Simulation summary

Within r2SCAN+rVV10, TiBi4 (Ibam, orthorhombic) is found to have a states at Fermi level with spin-orbit coupling of 0.49 per eV per atom.
Within r2SCAN meta-GGA, Cu14AuGa (Amm2) is found to have a mean Bader basin volume (Cu) of 11.7 Å³, a mean Bader basin volume (Au) of 17.6 Å³ and a mean Bader basin volume (Ga) of 12.2 Å³.
CsRh(SO4)2 (P-3, trigonal) was studied in r2SCAN + spin-orbit coupling, where its r2SCAN gap with the coupling equals 2.34 eV.
Ba2Au4InBi3 (P-4m2, tetragonal) was studied in HSE06 hybrid DFT, where its theoretical band gap equals 0.00 eV.
Within r2SCAN+rVV10 shifted to the HSE06 gap, CeH2Cl6 (C2/c, monoclinic) is found to have a theoretical onset above band gap of 0.04 eV, an onset of direct absorption at 10 per μm of 2.94 eV, a direct absorption at 589 nm of 0.00 per μm and an efficiency of an ideal solar cell 0.5 μm thick by direct absorption of 8.0 %.
Within r2SCAN+U, CoWO3F2 (Cmcm) is found to have a mean Bader charge (Co) of 1.56 e, a mean Bader charge (W) of 3.23 e, a mean Bader charge (O) of -1.08 e and a mean Bader charge (F) of -0.77 e.
Zr12AgZn3 (P4/mmm, tetragonal) was studied in r2SCAN meta-GGA, where its shear modulus equals 40.8 GPa, its Young's modulus equals 107 GPa, its Poisson ratio equals 0.32, its density equals 7.03 g/cm³, its hydrostatic bulk modulus equals 97.6 GPa and its universal anisotropy index equals 0.16.
Within r2SCAN meta-GGA, La3Rh2In3Ge (P-62m, hexagonal) is found to have a mean Bader basin volume (La) of 22.6 Å³, a mean Bader basin volume (Rh) of 26.2 Å³, a mean Bader basin volume (In) of 24.3 Å³ and a mean Bader basin volume (Ge) of 24.3 Å³.
RbNdTe4 (P4/nbm, tetragonal) was studied in HSE06 hybrid DFT (remark: 4f levels left out), where its theoretical band gap equals 0.79 eV.
Within r2SCAN meta-GGA, LaIr2B2C (I4/mmm) is found to have an elastic constant (C11) of 318 GPa, an elastic constant (C12) of 204 GPa, an elastic constant (C13) of 165 GPa, an elastic constant (C33) of 342 GPa, an elastic constant (C44) of 60.7 GPa and an elastic constant (C66) of 156 GPa.
Within r2SCAN meta-GGA, La5Zr3N8 (R-3m, rhombohedral) is found to have a states at the Fermi level of 0.26 per eV per atom.
Nowotny phase Nb5Si3N was studied in r2SCAN meta-GGA, where its colour CIELAB (L*) equals 78, its colour CIELAB (a*) equals 1, its colour CIELAB (b*) equals 7 and its colour CIELAB (C*) equals 7.